Calculated properties

Q: What does DFT-LDA give for Al₄Ni₁₁Cu [#221] (remark: doubtful: it includes the strain energy of another functional's geometry)?
A: The E_mix (ref. Cu₃Al and Ni₃Al, both Fm-3m) is -18.33 meV/atom.